| crystal | case | method | remark | result |
|---|---|---|---|---|
| interstitial H near the interface of SiO2 on the polar faces of 4H-SiC (model 3) | 5.0 Å into the 4H-SiC from interface 1, the Si face, (0001), of 4H-SiC against SiO2, bonded to 1 C + 1 Si at charge +1, bonded to 4 Si at charge -1 | r²SCAN | one site in one model; a metastable level in HSE06; its depth differs with its charge; the same calculation in HSE06 missed its lab check | (0/-1) charge transition level above the VBM of 4H-SiC 0.78 eV |
| a Si dangling bond (backed by three C) near the interface of Al2O3 on 4H-SiC(0001) | 0.9 Å into the 4H-SiC from interface 1, the Si face, (0001), of 4H-SiC against Al2O3 | TASK | one site in one model; the same calculation in HSE06 failed its lab check | (+1/0) charge transition level above the VBM of 4H-SiC 1.33 eV; (0/-1) charge transition level above the VBM of 4H-SiC 2.25 eV |